Calculated properties

Within DFT (r2SCAN), TaZn2Al5 (C2/m) is found to have a N(E) within ~0.4 eV of E_F of 0.345 states/eV per atom. Within optB86b-vdW, a neutral Sc-on-In antisite defect (Sc_In) (4-fold site) in ScIn2S4 (Imma) (28-atom supercell) is found to have a N(E) within ~0.4 eV of E_F of 0.399 states/eV per atom. FePt6Cu (Fm-3m) was studied in DFT-LDA (remark: not the ground state), where its N(E) within ~0.4 eV of E_F equals 0.987 states/eV per atom, its spin polarization P close to the Fermi level equals -15.99 % and its largest local spin magnetic moment μ_spin equals 3.015 Bohr magnetons. Within DFT (PBEsol), Sb substituting for Nb in NbAu2 (P6/mmm) (11.1% Sb) is found to have a N(E) within ~0.4 eV of E_F of 0.457 states/eV per atom. TiCu3 (Pmmn) was studied in DFT (PBEsol), where its N(E) within ~0.4 eV of E_F equals 0.581 states/eV per atom. The neutral C vacancy (Vac_C) (site 3 of 3) in Nb2VWC3 (R3m) (28-atom supercell) was studied in hybrid DFT (HSE06), where its N(E) within ~0.4 eV of E_F equals 0.419 states/eV per atom. The neutral Ge vacancy (V_Ge) in LaAl3Ge2 (P63/mmc) (48-atom supercell) was studied in N12, where its N(E) within ~0.4 eV of E_F equals 0.472 states/eV per atom. Within DFT-LDA, Ti4Cu3O12 (Im-3) is found to have a N(E) within ~0.4 eV of E_F of 0.298 states/eV per atom.